Calculated properties

gaseous Zr(NEtMe)2 (name: bis(ethylmethylamido)zirconium) was studied in G0W0@ωB97X-D3(BJ)//ωB97X-D3(BJ) (remark: not checked against measurements; a ground state's spin is unsure; spin-contaminated), where its BE of occupied level 1 (levels counted from the highest, degeneracies grouped) equals 5.5 eV, its BE of occupied level 2 (levels counted from the highest, degeneracies grouped) equals 8.1 eV, its BE of occupied level 3 (levels counted from the highest, degeneracies grouped) equals 8.6 eV, its BE of occupied level 4 (levels counted from the highest, degeneracies grouped) equals 10.7 eV, its BE of occupied level 5 (levels counted from the highest, degeneracies grouped) equals 11.0 eV and its BE of occupied level 6 (levels counted from the highest, degeneracies grouped) equals 12.6 eV.
Within G0W0@ωB97X-D3(BJ)//ωB97X-D3(BJ), gaseous GaMe(nPr) (name: methyl(propyl)gallium) (remark: not checked against measurements) is found to have a BE of occupied level 1 (levels counted from the highest, degeneracies grouped) of 7.0 eV, a BE of occupied level 2 (levels counted from the highest, degeneracies grouped) of 9.2 eV, a BE of occupied level 3 (levels counted from the highest, degeneracies grouped) of 9.7 eV, a BE of occupied level 4 (levels counted from the highest, degeneracies grouped) of 12.2 eV, a BE of occupied level 5 (levels counted from the highest, degeneracies grouped) of 12.3 eV and a BE of occupied level 6 (levels counted from the highest, degeneracies grouped) of 12.8 eV.
gaseous BH2(OiPr) (name: isopropoxyborane) was studied in G0W0@ωB97X-D3(BJ)//ωB97X-D3(BJ), where its BE of occupied level 1 (levels counted from the highest, degeneracies grouped) equals 11.4 eV, its BE of occupied level 2 (levels counted from the highest, degeneracies grouped) equals 11.7 eV, its BE of occupied level 3 (levels counted from the highest, degeneracies grouped) equals 12.3 eV, its BE of occupied level 4 (levels counted from the highest, degeneracies grouped) equals 13.3 eV, its BE of occupied level 5 (levels counted from the highest, degeneracies grouped) equals 13.9 eV and its BE of occupied level 6 (levels counted from the highest, degeneracies grouped) equals 14.2 eV.
gaseous V(SH)3 (name: tris(sulfanyl)vanadium) was studied in G0W0@ωB97X-D3(BJ)//ωB97X-D3(BJ) (remark: not checked against measurements), where its BE of occupied level 1 (levels counted from the highest, degeneracies grouped) equals 9.6 eV, its BE of occupied level 2 (levels counted from the highest, degeneracies grouped) equals 9.6 eV, its BE of occupied level 3 (levels counted from the highest, degeneracies grouped) equals 9.8 eV, its BE of occupied level 4 (levels counted from the highest, degeneracies grouped) equals 9.8 eV, its BE of occupied level 5 (levels counted from the highest, degeneracies grouped) equals 9.9 eV and its BE of occupied level 6 (levels counted from the highest, degeneracies grouped) equals 10.2 eV.
gaseous RuO (name: ruthenium monoxide) was studied in G0W0@ωB97X-D3(BJ)//ωB97X-D3(BJ) (remark: not checked against measurements), where its BE of occupied level 1 (levels counted from the highest, degeneracies grouped) equals 7.9 eV, its BE of occupied level 2 (levels counted from the highest, degeneracies grouped) equals 8.7 eV, its BE of occupied level 3 (levels counted from the highest, degeneracies grouped) equals 8.9 eV, its BE of occupied level 4 (levels counted from the highest, degeneracies grouped) equals 10.3 eV, its BE of occupied level 5 (levels counted from the highest, degeneracies grouped) equals 11.1 eV and its BE of occupied level 6 (levels counted from the highest, degeneracies grouped) equals 11.1 eV.
Within G0W0@ωB97X-D3(BJ)//ωB97X-D3(BJ), gaseous MnCl (name: manganese monochloride) (remark: not checked against measurements) is found to have a BE of occupied level 1 (levels counted from the highest, degeneracies grouped) of 8.0 eV, a BE of occupied level 2 (levels counted from the highest, degeneracies grouped) of 11.0 eV, a BE of occupied level 3 (levels counted from the highest, degeneracies grouped) of 11.1 eV, a BE of occupied level 4 (levels counted from the highest, degeneracies grouped) of 11.9 eV, a BE of occupied level 5 (levels counted from the highest, degeneracies grouped) of 12.1 eV and a BE of occupied level 6 (levels counted from the highest, degeneracies grouped) of 14.3 eV.
gaseous RhCl(OH) (name: chloro(hydroxo)rhodium) was studied in G0W0@ωB97X-D3(BJ)//ωB97X-D3(BJ) (remark: not checked against measurements), where its BE of occupied level 1 (levels counted from the highest, degeneracies grouped) equals 9.9 eV, its BE of occupied level 2 (levels counted from the highest, degeneracies grouped) equals 10.2 eV, its BE of occupied level 3 (levels counted from the highest, degeneracies grouped) equals 10.4 eV, its BE of occupied level 4 (levels counted from the highest, degeneracies grouped) equals 10.8 eV, its BE of occupied level 5 (levels counted from the highest, degeneracies grouped) equals 11.3 eV and its BE of occupied level 6 (levels counted from the highest, degeneracies grouped) equals 11.5 eV.
gaseous Cr(CO)3 (name: tricarbonylchromium) was studied in G0W0@ωB97X-D3(BJ)//ωB97X-D3(BJ) (remark: not checked against measurements; a ground state's spin is unsure), where its BE of occupied level 1 (levels counted from the highest, degeneracies grouped) equals 6.3 eV, its BE of occupied level 2 (levels counted from the highest, degeneracies grouped) equals 6.9 eV, its BE of occupied level 3 (levels counted from the highest, degeneracies grouped) equals 8.0 eV, its BE of occupied level 4 (levels counted from the highest, degeneracies grouped) equals 8.3 eV, its BE of occupied level 5 (levels counted from the highest, degeneracies grouped) equals 8.5 eV and its BE of occupied level 6 (levels counted from the highest, degeneracies grouped) equals 14.3 eV.
Within G0W0@ωB97X-D3(BJ)//ωB97X-D3(BJ), gaseous GaCl(OH)2 (name: chlorodihydroxogallium) is found to have a BE of occupied level 1 (levels counted from the highest, degeneracies grouped) of 12.1 eV.
Within G0W0@ωB97X-D3(BJ)//ωB97X-D3(BJ), gaseous SiF3(acac) (name: (acetylacetonato)trifluorosilane) is found to have a BE of occupied level 1 (levels counted from the highest, degeneracies grouped) of 10.2 eV, a BE of occupied level 2 (levels counted from the highest, degeneracies grouped) of 11.5 eV, a BE of occupied level 3 (levels counted from the highest, degeneracies grouped) of 13.5 eV, a BE of occupied level 4 (levels counted from the highest, degeneracies grouped) of 13.7 eV, a BE of occupied level 5 (levels counted from the highest, degeneracies grouped) of 13.8 eV and a BE of occupied level 6 (levels counted from the highest, degeneracies grouped) of 14.4 eV.
gaseous SbOCl2 (name: dichlorooxoantimony) was studied in G0W0@ωB97X-D3(BJ)//ωB97X-D3(BJ) (remark: not checked against measurements), where its BE of occupied level 1 (levels counted from the highest, degeneracies grouped) equals 11.0 eV, its BE of occupied level 2 (levels counted from the highest, degeneracies grouped) equals 11.7 eV, its BE of occupied level 3 (levels counted from the highest, degeneracies grouped) equals 11.9 eV, its BE of occupied level 4 (levels counted from the highest, degeneracies grouped) equals 12.1 eV, its BE of occupied level 5 (levels counted from the highest, degeneracies grouped) equals 12.4 eV and its BE of occupied level 6 (levels counted from the highest, degeneracies grouped) equals 12.5 eV.
gaseous SnMe2(OMe)2 (name: dimethoxodimethyltin) was studied in G0W0@ωB97X-D3(BJ)//ωB97X-D3(BJ), where its BE of occupied level 1 (levels counted from the highest, degeneracies grouped) equals 10.0 eV.
gaseous InMe2(OtBu) (name: (tert-butoxo)dimethylindium) was studied in G0W0@ωB97X-D3(BJ)//ωB97X-D3(BJ), where its BE of occupied level 1 (levels counted from the highest, degeneracies grouped) equals 9.2 eV.
gaseous HfH2Cl2 (name: dichlorodihydridohafnium) was studied in G0W0@ωB97X-D3(BJ)//ωB97X-D3(BJ) (remark: not checked against measurements), where its BE of occupied level 1 (levels counted from the highest, degeneracies grouped) equals 11.3 eV, its BE of occupied level 2 (levels counted from the highest, degeneracies grouped) equals 12.0 eV, its BE of occupied level 3 (levels counted from the highest, degeneracies grouped) equals 12.4 eV, its BE of occupied level 4 (levels counted from the highest, degeneracies grouped) equals 12.7 eV, its BE of occupied level 5 (levels counted from the highest, degeneracies grouped) equals 13.0 eV and its BE of occupied level 6 (levels counted from the highest, degeneracies grouped) equals 13.5 eV.
Within G0W0@ωB97X-D3(BJ)//ωB97X-D3(BJ), gaseous Fe(PF3)3 (name: tris(trifluorophosphine)iron) (remark: not checked against measurements) is found to have a BE of occupied level 1 (levels counted from the highest, degeneracies grouped) of 8.2 eV, a BE of occupied level 2 (levels counted from the highest, degeneracies grouped) of 8.7 eV, a BE of occupied level 3 (levels counted from the highest, degeneracies grouped) of 9.5 eV, a BE of occupied level 4 (levels counted from the highest, degeneracies grouped) of 12.6 eV, a BE of occupied level 5 (levels counted from the highest, degeneracies grouped) of 12.9 eV and a BE of occupied level 6 (levels counted from the highest, degeneracies grouped) of 14.4 eV.
Within G0W0@ωB97X-D3(BJ)//ωB97X-D3(BJ), gaseous MoO2FCl (name: chlorofluorodioxomolybdenum) (remark: not checked against measurements) is found to have a BE of occupied level 1 (levels counted from the highest, degeneracies grouped) of 12.5 eV, a BE of occupied level 2 (levels counted from the highest, degeneracies grouped) of 12.7 eV, a BE of occupied level 3 (levels counted from the highest, degeneracies grouped) of 12.8 eV, a BE of occupied level 4 (levels counted from the highest, degeneracies grouped) of 13.4 eV, a BE of occupied level 5 (levels counted from the highest, degeneracies grouped) of 14.0 eV and a BE of occupied level 6 (levels counted from the highest, degeneracies grouped) of 14.4 eV.
gaseous c-C4F8 (name: octafluorocyclobutane) was studied in G0W0@ωB97X-D3(BJ)//ωB97X-D3(BJ), where its BE of occupied level 1 (levels counted from the highest, degeneracies grouped) equals 12.4 eV, its BE of occupied level 2 (levels counted from the highest, degeneracies grouped) equals 14.3 eV, its BE of occupied level 3 (levels counted from the highest, degeneracies grouped) equals 16.1 eV, its BE of occupied level 4 (levels counted from the highest, degeneracies grouped) equals 16.5 eV, its BE of occupied level 5 (levels counted from the highest, degeneracies grouped) equals 17.0 eV and its BE of occupied level 6 (levels counted from the highest, degeneracies grouped) equals 17.7 eV.
Within G0W0@ωB97X-D3(BJ)//ωB97X-D3(BJ), gaseous SnFBr (name: bromofluorotin) is found to have a BE of occupied level 1 (levels counted from the highest, degeneracies grouped) of 10.3 eV.
gaseous MoI5 (name: molybdenum pentaiodide) was studied in G0W0@ωB97X-D3(BJ)//ωB97X-D3(BJ) (remark: not checked against measurements), where its BE of occupied level 1 (levels counted from the highest, degeneracies grouped) equals 8.2 eV, its BE of occupied level 2 (levels counted from the highest, degeneracies grouped) equals 8.6 eV, its BE of occupied level 3 (levels counted from the highest, degeneracies grouped) equals 9.0 eV, its BE of occupied level 4 (levels counted from the highest, degeneracies grouped) equals 9.2 eV, its BE of occupied level 5 (levels counted from the highest, degeneracies grouped) equals 9.6 eV and its BE of occupied level 6 (levels counted from the highest, degeneracies grouped) equals 10.8 eV.
Within G0W0@ωB97X-D3(BJ)//ωB97X-D3(BJ), gaseous AlH(OMe) (name: hydrido(methoxo)aluminium) (remark: not checked against measurements) is found to have a BE of occupied level 1 (levels counted from the highest, degeneracies grouped) of 8.0 eV, a BE of occupied level 2 (levels counted from the highest, degeneracies grouped) of 11.1 eV, a BE of occupied level 3 (levels counted from the highest, degeneracies grouped) of 11.5 eV, a BE of occupied level 4 (levels counted from the highest, degeneracies grouped) of 12.1 eV, a BE of occupied level 5 (levels counted from the highest, degeneracies grouped) of 12.9 eV and a BE of occupied level 6 (levels counted from the highest, degeneracies grouped) of 15.5 eV.
gaseous MoF5(NCO) (name: pentafluoro(isocyanato)molybdenum) was studied in G0W0@ωB97X-D3(BJ)//ωB97X-D3(BJ) (remark: not checked against measurements), where its BE of occupied level 1 (levels counted from the highest, degeneracies grouped) equals 12.6 eV, its BE of occupied level 2 (levels counted from the highest, degeneracies grouped) equals 15.0 eV, its BE of occupied level 3 (levels counted from the highest, degeneracies grouped) equals 15.5 eV, its BE of occupied level 4 (levels counted from the highest, degeneracies grouped) equals 16.1 eV, its BE of occupied level 5 (levels counted from the highest, degeneracies grouped) equals 16.5 eV and its BE of occupied level 6 (levels counted from the highest, degeneracies grouped) equals 17.1 eV.
gaseous WCl4(OH) (name: tetrachloro(hydroxo)tungsten) was studied in G0W0@ωB97X-D3(BJ)//ωB97X-D3(BJ) (remark: not checked against measurements), where its BE of occupied level 1 (levels counted from the highest, degeneracies grouped) equals 8.7 eV, its BE of occupied level 2 (levels counted from the highest, degeneracies grouped) equals 11.2 eV, its BE of occupied level 3 (levels counted from the highest, degeneracies grouped) equals 11.5 eV, its BE of occupied level 4 (levels counted from the highest, degeneracies grouped) equals 11.8 eV, its BE of occupied level 5 (levels counted from the highest, degeneracies grouped) equals 12.0 eV and its BE of occupied level 6 (levels counted from the highest, degeneracies grouped) equals 12.5 eV.
gaseous AgBr (name: silver monobromide) was studied in G0W0@ωB97X-D3(BJ)//ωB97X-D3(BJ) (remark: not checked against measurements), where its BE of occupied level 1 (levels counted from the highest, degeneracies grouped) equals 9.4 eV, its BE of occupied level 2 (levels counted from the highest, degeneracies grouped) equals 10.0 eV, its BE of occupied level 3 (levels counted from the highest, degeneracies grouped) equals 13.4 eV, its BE of occupied level 4 (levels counted from the highest, degeneracies grouped) equals 13.7 eV and its BE of occupied level 5 (levels counted from the highest, degeneracies grouped) equals 22.3 eV.
gaseous AlH2(SMe) (name: dihydrido(methanethiolato)aluminium) was studied in G0W0@ωB97X-D3(BJ)//ωB97X-D3(BJ), where its BE of occupied level 1 (levels counted from the highest, degeneracies grouped) equals 9.6 eV.
gaseous ZrF(NMe2)2 (name: bis(dimethylamido)fluorozirconium) was studied in G0W0@ωB97X-D3(BJ)//ωB97X-D3(BJ) (remark: not checked against measurements), where its BE of occupied level 1 (levels counted from the highest, degeneracies grouped) equals 6.0 eV, its BE of occupied level 2 (levels counted from the highest, degeneracies grouped) equals 8.5 eV, its BE of occupied level 3 (levels counted from the highest, degeneracies grouped) equals 8.8 eV, its BE of occupied level 4 (levels counted from the highest, degeneracies grouped) equals 11.1 eV, its BE of occupied level 5 (levels counted from the highest, degeneracies grouped) equals 11.3 eV and its BE of occupied level 6 (levels counted from the highest, degeneracies grouped) equals 13.0 eV.
gaseous BCl2(acac) (name: (acetylacetonato)dichloroborane) was studied in G0W0@ωB97X-D3(BJ)//ωB97X-D3(BJ), where its BE of occupied level 1 (levels counted from the highest, degeneracies grouped) equals 10.2 eV, its BE of occupied level 2 (levels counted from the highest, degeneracies grouped) equals 10.3 eV, its BE of occupied level 3 (levels counted from the highest, degeneracies grouped) equals 10.7 eV, its BE of occupied level 4 (levels counted from the highest, degeneracies grouped) equals 11.2 eV, its BE of occupied level 5 (levels counted from the highest, degeneracies grouped) equals 12.0 eV and its BE of occupied level 6 (levels counted from the highest, degeneracies grouped) equals 12.6 eV.
Within G0W0@ωB97X-D3(BJ)//ωB97X-D3(BJ), gaseous H2SO4 (name: sulfuric acid) is found to have a BE of occupied level 1 (levels counted from the highest, degeneracies grouped) of 12.6 eV, a BE of occupied level 2 (levels counted from the highest, degeneracies grouped) of 13.0 eV, a BE of occupied level 3 (levels counted from the highest, degeneracies grouped) of 14.3 eV, a BE of occupied level 4 (levels counted from the highest, degeneracies grouped) of 15.3 eV, a BE of occupied level 5 (levels counted from the highest, degeneracies grouped) of 15.9 eV and a BE of occupied level 6 (levels counted from the highest, degeneracies grouped) of 17.3 eV.
gaseous Cu(nacnac)(NCMe) (name: (acetonitrile)(N,N'-dimethyl-2,4-pentanediiminato)copper) was studied in G0W0@ωB97X-D3(BJ)//ωB97X-D3(BJ) (remark: not checked against measurements), where its BE of occupied level 1 (levels counted from the highest, degeneracies grouped) equals 6.7 eV, its BE of occupied level 2 (levels counted from the highest, degeneracies grouped) equals 7.7 eV, its BE of occupied level 3 (levels counted from the highest, degeneracies grouped) equals 8.9 eV, its BE of occupied level 4 (levels counted from the highest, degeneracies grouped) equals 9.0 eV, its BE of occupied level 5 (levels counted from the highest, degeneracies grouped) equals 9.2 eV and its BE of occupied level 6 (levels counted from the highest, degeneracies grouped) equals 10.1 eV.
Within G0W0@ωB97X-D3(BJ)//ωB97X-D3(BJ), gaseous NH3 (name: ammonia) is found to have a BE of occupied level 1 (levels counted from the highest, degeneracies grouped) of 10.9 eV and a BE of occupied level 2 (levels counted from the highest, degeneracies grouped) of 16.6 eV.
gaseous Rh(iPr-amd)(C2H4) (name: (N,N'-diisopropylacetamidinato)(ethylene)rhodium) was studied in G0W0@ωB97X-D3(BJ)//ωB97X-D3(BJ) (remark: not checked against measurements), where its BE of occupied level 1 (levels counted from the highest, degeneracies grouped) equals 6.8 eV, its BE of occupied level 2 (levels counted from the highest, degeneracies grouped) equals 7.8 eV, its BE of occupied level 3 (levels counted from the highest, degeneracies grouped) equals 7.9 eV, its BE of occupied level 4 (levels counted from the highest, degeneracies grouped) equals 8.5 eV, its BE of occupied level 5 (levels counted from the highest, degeneracies grouped) equals 9.6 eV and its BE of occupied level 6 (levels counted from the highest, degeneracies grouped) equals 10.6 eV.
Within G0W0@ωB97X-D3(BJ)//ωB97X-D3(BJ), gaseous Si(NMe2)3(OH) (name: tris(dimethylamino)(hydroxy)silane) is found to have a BE of occupied level 1 (levels counted from the highest, degeneracies grouped) of 8.3 eV, a BE of occupied level 2 (levels counted from the highest, degeneracies grouped) of 8.7 eV, a BE of occupied level 3 (levels counted from the highest, degeneracies grouped) of 11.6 eV, a BE of occupied level 4 (levels counted from the highest, degeneracies grouped) of 12.2 eV, a BE of occupied level 5 (levels counted from the highest, degeneracies grouped) of 12.4 eV and a BE of occupied level 6 (levels counted from the highest, degeneracies grouped) of 12.6 eV.
gaseous Ru(CO)4(NH3) (name: amminetetracarbonylruthenium) was studied in G0W0@ωB97X-D3(BJ)//ωB97X-D3(BJ) (remark: not checked against measurements), where its BE of occupied level 1 (levels counted from the highest, degeneracies grouped) equals 7.7 eV, its BE of occupied level 2 (levels counted from the highest, degeneracies grouped) equals 9.4 eV, its BE of occupied level 3 (levels counted from the highest, degeneracies grouped) equals 13.3 eV, its BE of occupied level 4 (levels counted from the highest, degeneracies grouped) equals 14.5 eV, its BE of occupied level 5 (levels counted from the highest, degeneracies grouped) equals 15.2 eV and its BE of occupied level 6 (levels counted from the highest, degeneracies grouped) equals 15.7 eV.